DFT results

Formula & Symmetry & Method & Remark & Result \\
\hline
GaInBSb$_3$ & Imm2 & GGA-PBEsol & - & average volume per atom 26.5 Å^3/atom \\
Na$_2$RbCsBrCl$_3$ & Cm & r²SCAN & - & average volume per atom 32.2 Å^3/atom \\
SnGe2SeTeS & Cm, no. 8 & MACE-MPA-0 (machine-learned potential) & doubtful: the cell and its end members may not have kept one structure & enthalpy of mixing ΔH$_{mix}$ from the P3m1 end members SnGe$_2$SeTe$_2$ and SnGe$_2$SeS$_2$ 4.164 meV atom⁻¹ \\
IrAgK$_2$Cl$_6$ & P$\bar{3}$m1 & GGA-PBEsol & - & formation energy from the elements -1.13 eV per atom \\